{"compound": "unsupported (-111) nanosheet comprising 6 cationic layers of m-HfO2 (P21/c)", "system": "bare, doped with 2 Sc for Hf and 1 O vacancy per 44 Å² cell, dopants in the second cation layer", "method": "PBEsol on r²SCAN+rVV10 geometries", "remark": "the same calculation in r2SCAN+rVV10 missed its lab check; includes a move of the O vacancy to the surface", "E_seg, energy with the dopants at the segregated site minus that with them at the film center [eV per Sc]": -0.289}